gas-phase dissociation InHEt2 → InEt2 + H
functional: CCSD(T)//ωB97X-D3(BJ)
remark: not checked against measurements
bond cleavage energy at 0 K: 2.99 eV

gas-phase dissociation BMeF2 → BMeF + F
functional: r2SCAN-D4//ωB97X-D3(BJ)
remark: not checked against measurements
bond cleavage energy at 0 K: 7.23 eV

gas-phase dissociation BH(OMe)2 → BH(OMe) + OCH3
functional: CCSD(T)//ωB97X-D3(BJ)
remark: not checked against measurements
bond cleavage energy at 0 K: 5.85 eV

the gas-phase dissociation InMe2(dmp) → InMe2 + dmp, dmp: 3-dimethylaminopropyl
functional: ωB97M-V//ωB97X-D3(BJ)
remark: not checked against measurements
bond cleavage energy at 0 K: 3.29 eV

gas-phase dissociation GeCl(OEt) → Ge(OEt) + Cl
functional: r2SCAN-D4//ωB97X-D3(BJ)
remark: not checked against measurements
bond cleavage energy at 0 K: 4.33 eV

the gas-phase dissociation Ga(OEt)3 → Ga(OEt)2 + OEt
functional: B2GP-PLYP-D3(BJ)//ωB97X-D3(BJ)
remark: not checked against measurements; a structure keeps a stray imaginary mode
bond cleavage energy at 0 K: 3.82 eV

gas-phase dissociation RhCp(CO)(OH2) → RhCp(OH2) + CO
functional: r2SCAN-D4//ωB97X-D3(BJ)
remark: not checked against measurements
bond cleavage energy at 0 K: 2.48 eV

the gas-phase dissociation MoCl4(NEtMe) → MoCl4 + NEtMe
functional: r2SCAN-D4//ωB97X-D3(BJ)
remark: not checked against measurements
bond cleavage energy at 0 K: 1.78 eV

dissociation of gaseous Ga(NH<sub>2</sub>)<sub>3</sub> into Ga(NH<sub>2</sub>)<sub>2</sub> and NH<sub>2</sub>
functional: ωB97M-V//ωB97X-D3(BJ)
remark: not checked against measurements
bond cleavage energy at 0 K: 3.82 eV

the gas-phase dissociation InCl(OH)2 → In(OH)2 + Cl
functional: ωB97M-V//ωB97X-D3(BJ)
remark: not checked against measurements
bond cleavage energy at 0 K: 3.79 eV

the gas-phase dissociation MoHF3 → MoHF2 + F
functional: ωB97M-V//ωB97X-D3(BJ)
remark: not checked against measurements
bond cleavage energy at 0 K: 5.18 eV

gas-phase dissociation HfCp2Br2 → HfCpBr2 + Cp
functional: r2SCAN-D4//ωB97X-D3(BJ)
remark: not checked against measurements
bond cleavage energy at 0 K: 3.71 eV